DFT results

hydroxylated monoclinic HfO2(-111), with 2.3 terminal OH and 2.3 bridging OH per nm², N atom (bonded to 3 H, and to Hf of the surface; donating an H bond to O) of intact adsorbed NH3, coverage 0.76 per nm²; PBEsol ΔSCF on r2SCAN+rVV10 geometries (remark: its lab check passed, but had no case like this); N 1s XPS binding energy referred to the vacuum level of the surface before adsorption and calibrated to a single measured peak 404.99 eV
surface step CH₃NC(CH₃)NCH₂* + O* → CH₃NC(CH₃)NCH* + OH* on the (111) face of rhodium; harmonic transition-state theory on rev-vdW-DF2 (remark: this method missed its lab check on barriers); log10 of the forward rate constant in s⁻¹ at 200 °C, per site at unit coverages -0.6; log10 of the forward rate constant in s⁻¹ at 300 °C, per site at unit coverages 1.8; log10 of the forward rate constant in s⁻¹ at 400 °C, per site at unit coverages 3.5; log10 of the site-normalized backward rate constant in s⁻¹ at unit coverages, 300 °C 3.4
gas-phase reaction Mo((CH3)3CN)2Cl2 → Mo((CH3)3CN)Cl2 + (CH3)3CN; r2SCAN-D4//PBE0-D3(BJ) (remark: not checked against measurements; a species has a lower, rearranged form); reaction enthalpy at 298 K 435.2 kJ mol⁻¹
dissociation of adsorbed RuH₂(PF₃) into adsorbed RuH₂ and PF₃ on the Al-terminated RuAl(100) surface; harmonic transition-state theory on RPBE//rev-vdW-DF2 (remark: an adsorbate has partly split); log10 of the site-normalized backward rate constant in s⁻¹ at unit coverages, 300 °C 1.2
TiN(111) with a full layer of F in place of the next N layer, with adsorbed H₂S, associative (non-dissociative) adsorption at 1.08 nm⁻²; r2SCAN+rVV10 (remark: an idealized termination); sum of the net atomic Bader charges over the adsorbate 0.01 e; ΔΦ_ads -0.07 eV
gas-phase DEA reaction AsH₂ + e⁻ → AsH⁻ + H; PBE0-D3(BJ)//ωB97X-D3(BJ) (remark: not checked against measurements); thermochemical threshold at 0 K 1.85 eV
non-crystalline In–Ga–Zn oxide with [In]:[Ga]:[Zn] = 10:1:1, Zn atom (bonded to 4 O; 3.80 Å from the defect) at interstitial H (charge -1; as a hydroxyl; nearest metals In at 2.5 Å, In at 2.6 Å, In at 2.8 Å, In at 2.8 Å and Zn at 3.4 Å); r²SCAN (remark: such values missed their lab check; a learned potential made the glass; it may ionize in a larger cell; metals trap two of the electrons, and in HSE06 such forms are almost never as stable as charge +1); ⁶⁷Zn quadrupolar coupling constant C_Q -24.1 MHz; EFG asymmetry parameter η 0.83
α-aluminium trifluoride [R3̄c, no. 167], Zn in an interstitial position; r2SCAN with HSE06 band edges (remark: a lower state may be missing; an unsure finite-size correction; such peaks were too low in GaN); free-to-bound emission peak (radiative hole capture, initial q = +1) 4.38 eV
monoclinic P21/c HfO₂ with 3.12% cation-site Sr doping and 1.56% of O sites vacant for charge compensation, polar-phase (111) in-plane lattice, ε∥ = -2%, this phase in its lowest-energy epitaxial orientation, single quasirandom Hf₃₁SrO₆₃ supercell; LDA (remark: not checked against measurements; the monoclinic phase is strongly distorted); calculated energy band gap (counting any defect levels) 3.97 eV
SiH₃ overlayer on Ti₅Si₃(0001) with both Si and Ti exposed, 1.44 nm² surface supercell; rev-vdW-DF2 (remark: not checked against measurements; the program warned about an electronic state); E_f per adsorbate at 0.7 nm⁻² (average, referenced to SiH₄(g) and H₂(g)) -2.10 eV; E_f per adsorbate at 2.8 nm⁻² (average, referenced to SiH₄(g) and H₂(g)) -1.77 eV; E_f per adsorbate at 3.5 nm⁻² (average, referenced to SiH₄(g) and H₂(g)) -1.54 eV; E_f per adsorbate at 6.3 nm⁻² (average, referenced to SiH₄(g) and H₂(g)) -1.04 eV
ZB gallium monoarsenide, As on the Ga site, charge +1, spin 1/2, about Td symmetry, nucleus: Ga with 4 As at 2.45 to 2.46 Å, 4.7 Å from the atom with the most spin, mean of 6 alike; PBEsol on HSE06 geometries (remark: the isotropic part lacks core polarization); gallium-69 contact hyperfine constant 3.49 MHz; dipolar hyperfine coupling T(⁶⁹Ga) (A∥ = A_iso + 2T) 0.09 MHz
adsorbed RhCl(PF₃)₂ on the Si-terminated (011) surface of MnP-type RhSi (axis convention b < a < c); r2SCAN+rVV10//rev-vdW-DF2 (remark: the same calculation in rev-vdW-DF2 missed its lab check on binding energies); adsorption Gibbs free energy ΔG_ads(T, p) at T = 200 °C and p = 10 Pa, harmonic approximation -2.72 eV; adsorption Gibbs free energy ΔG_ads(T, p) at T = 300 °C and p = 10 Pa, harmonic approximation -2.43 eV; adsorption Gibbs free energy ΔG_ads(T, p) at T = 400 °C and p = 10 Pa, harmonic approximation -2.16 eV
O/Cu(100) with 23.7 O atoms nm⁻² adsorbed on the originally clean surface, reaction 1/2 O2(g) → O(surface), surface unit cell of 1.01 nm²; r2SCAN+rVV10 (remark: this method missed its lab check; a rebuilt layer, which a real surface needn't reach; its electronic state is in doubt; r2SCAN+rVV10's magnetism here may be an artefact); cumulative average reaction energy up to this coverage, starting from zero -1.52 eV; mean ΔE_rxn from 15.8 nm⁻² up to this coverage -1.37 eV
amorphous InGaZnO4 of low density (5.24 g/cm³), Zn atom (bonded to 4 O; 2.42 Å from the defect) at interstitial H (charge -1; as a hydroxyl; nearest metals Zn at 2.4 Å, Zn at 2.4 Å, Ga at 2.7 Å, In at 3.0 Å and Zn at 3.4 Å); LAK on r2SCAN geometries (remark: such values missed their lab check; a learned potential made the glass; metals trap two of the electrons, and in HSE06 such forms are almost never as stable as charge +1; includes a lasting rearrangement of the glass); ⁶⁷Zn quadrupolar coupling constant C_Q -18.9 MHz
a free-standing (100) film of 5 cation layers cut from rock salt (Fm-3m) AlN, bare; HSE06 on r2SCAN+rVV10 geometries (remark: not checked against measurements; the k-mesh can miss a band edge); EA (bulk band edge, mean of both faces) -0.83 eV
polar orthorhombic (Pca21) HfO2 with Sc on 12.5% of the cation sites and Nb on 12.5% of the cation sites, stress-free, one quasi-random Hf24Sc4Nb4O64 cell; HSE06 on r2SCAN+rVV10 geometries (remark: not checked against measurements); calculated energy band gap (counting any defect levels) 4.53 eV